Computed values

[r2SCAN] NaIn₃P₂Te₂ (space group P4̄m2), -3% equibiaxial strain in (001): elastic strain energy = 11.69 meV/atom, direction-averaged in-plane stress σip (positive for tension) = -2.066 GPa
[MACE-MPA-0 (machine-learned potential)] 2H delafossite CuAlO₂, +0.8% equibiaxial strain in (101̄0): elastic strain energy = 1.645 meV/atom, direction-averaged in-plane stress σip (positive for tension) = 3.141 GPa
[r2SCAN] CuPb2As3 (space group Cc), +3% biaxial strain in the (010) plane (remark: doubtful): elastic strain energy = 14.43 meV/atom
[r2SCAN] Ta₂WO₈ (tantalum tungsten oxide) (space group Cm), +2.25% biaxial strain in (001), no Poisson relaxation: elastic strain energy = 24.55 meV/atom, direction-averaged in-plane stress σip (positive for tension) = 11.86 GPa
[r2SCAN] Li₂PbGeS₄ (space group I4̄2m), +1.2% [001] uniaxial strain: elastic strain energy = 0.269 meV/atom, uniaxial stress σ (positive in tension) = 0.338 GPa
[vdW-DF2] Ag₂CdSnSTe₃ (space group Cm), -3% [010] uniaxial strain: elastic strain energy = 3.264 meV/atom, uniaxial stress σ (positive in tension) = -0.961 GPa
[SCAN] ScInAl2N4 (space group P-4m2), +1.6% biaxial strain in the (001) plane: elastic strain energy = 3.034 meV/atom, direction-averaged in-plane stress σip (positive for tension) = 2.821 GPa
[PET-OMAD-S (machine-learned potential)] ordered Cd₀.₂₅Zn₀.₇₅Se (space group R3m), -1.2% equibiaxial strain in (112̄0): elastic strain energy = 2.251 meV/atom, direction-averaged in-plane stress σip (positive for tension) = -1.271 GPa
[r2SCAN+D3(BJ)] CdI2-type NiO₂, -1.6% [11̄00] uniaxial strain: elastic strain energy = 2.844 meV/atom, uniaxial stress σ (positive in tension) = -5.785 GPa
[SevenNet-l3i5 (machine-learned potential)] SrSnF₆ (strontium tin fluoride) (space group P312), strained +1.8% in shear between [112̄0] and [11̄00]: elastic strain energy = 0.133 meV/atom, stress in shear = 0.132 GPa
[r2SCAN] Ag₂HgGeS₂Te₂ (space group C2), -3% [010] uniaxial strain: elastic strain energy = 1.761 meV/atom, uniaxial stress σ (positive in tension) = -0.664 GPa
[r2SCAN+D3(BJ)] Pt₃SSe₂Te₃ (space group P3m1), +2% [11̄00] uniaxial strain: elastic strain energy = 3.199 meV/atom, uniaxial stress σ (positive in tension) = 2.269 GPa
[TPSS] rhombohedral BaTiO3 (space group R3m), +1.6% biaxial strain in the (11-20) plane: elastic strain energy = 4.710 meV/atom, direction-averaged in-plane stress σip (positive for tension) = 4.173 GPa
[r2SCAN] Mg2Cd3Se5 (space group R-3m), +5.4% shear strain between [1-100] and [11-20]: elastic strain energy = 7.686 meV/atom, stress in shear = 2.067 GPa
[MACE-MPA-0+D3(BJ) (machine-learned potential)] CsPbBr₃ (cesium lead bromide) (space group R3̄c), +1.5% equibiaxial strain in (0001): elastic strain energy = 1.879 meV/atom, direction-averaged in-plane stress σip (positive for tension) = 0.496 GPa
[PBEsol] BaAg2SiSe4 (space group I-42m), +0.5% biaxial strain in the (001) plane: elastic strain energy = 0.338 meV/atom, direction-averaged in-plane stress σip (positive for tension) = 0.430 GPa
[LDA] CsAgSnCl6 (space group P312), +2.25% shear strain between [11-20] and [1-100]: elastic strain energy = 0.165 meV/atom, stress in shear = 0.076 GPa
[CHGNet 0.3.0+D3(BJ) (machine-learned potential)] BiSbGeO5 (space group Cm), +2.4% uniaxial strain along [001]: elastic strain energy = 2.158 meV/atom, uniaxial stress σ (positive in tension) = 1.954 GPa
[SevenNet-0 (machine-learned potential)] TiNbMoAl intermetallic (space group P4mm), strained +5.4% in shear between [001] and [110]: elastic strain energy = 6.681 meV/atom, stress in shear = 2.453 GPa
[LDA] Hf2S (space group P63/mmc), +1.2% biaxial strain in the (10-10) plane: elastic strain energy = 4.370 meV/atom, direction-averaged in-plane stress σip (positive for tension) = 3.154 GPa
[PBEsol] GeO₂ (space group Pna2₁), +1% [100] uniaxial strain: elastic strain energy = 0.184 meV/atom, uniaxial stress σ (positive in tension) = 0.383 GPa
[PET-MAD-S 1.6+D3(BJ) (machine-learned potential)] AuPS₂ (space group Pm), +1% equibiaxial strain in (100): elastic strain energy = 1.274 meV/atom, direction-averaged in-plane stress σip (positive for tension) = 0.915 GPa
[r2SCAN] cubic CsCdCl₃ (space group Pm3̄m), +3% equibiaxial strain in (001): elastic strain energy = 9.473 meV/atom, direction-averaged in-plane stress σip (positive for tension) = 1.804 GPa
[r2SCAN+D4] NaH₃N₃C₃O₃Cl (space group R3m), -1.5% equibiaxial strain in (0001): elastic strain energy = 1.261 meV/atom, direction-averaged in-plane stress σip (positive for tension) = -1.042 GPa